compound & symmetry & system & theory & remark & result & experiment \\
\hline
BaYMn$_4$P$_4$ & P4/mmm, #123 & at 3 GPa & PBEsol & - & bulk modulus 109 GPa & - \\
C$_{16}$H$_{22}$Br$_6$F$_2$As$_2$Sn & P$\bar{1}$, #2 & - & r2SCAN+D3(BJ) & - & volume 14 Å³/atom & - \\
ordered MnSe$_{0.5}$S$_{0.25}$Te$_{0.25}$ & I$\bar{4}$2m, #121 & - & PET-OMat-S (machine-learned potential) & not the ground state & shear modulus (Hill average) 15.14 GPa; Young's modulus (Hill average) 40.53 GPa; elastic constant C11 53.93 GPa; elastic constant C12 36.81 GPa; elastic constant C13 35.81 GPa; elastic constant C33 52.54 GPa & - \\
RePd$_5$ & Cmmm, #65 & - & HSE06 & - & theoretical band gap 0.0 eV & - \\
Sr$_3$Al$_3$Ge$_2$TaO$_{14}$ & P321, #150 & on the lattice of Sr3Ga3Ge2TaO14 & HSE06 & - & electron effective mass 0.45 m_e & - \\
GaAs & P2/m, #10 & - & RPA@r2SCAN & doubtful: it includes the strain energy of another functional's geometry & formation energy 0.3 eV/atom & GaAs (F-43m): formation enthalpy = -17 kcal/mol, or -0.369 eV/atom (298 K) \\
Pt5Cu2Al7 & Cmmm & -2.4% biaxial strain in the (001) plane & PET-OMat-S (machine-learned potential) & - & energy relative to the unstrained cell 4.886 meV/atom; mean in-plane stress, positive in tension -2.298 GPa & - \\
TbPtC$_2$ & Amm2, #38 & - & PBEsol+U & - & density of states within about 0.2 eV of the Fermi level 0.307 states/eV per atom; mean Fermi velocity 3.842 10⁵ m/s; spin polarisation near the Fermi level 33.52 %; largest spin moment on one atom 5.949 μB & - \\